When an ordered monolayer of the amine C4H11N (R-NH2 → RNH2*, R = butyl) on pristine Rh(111) (grafting density 4.6 molecules/nm², 2 per simulation cell) is calculated with optB88-vdW on rev-vdW-DF2 geometries (remark: not checked against measurements; noisy by about 0.05 eV), the substrate workfunction (WF) before SAM deposition is 5.46 eV.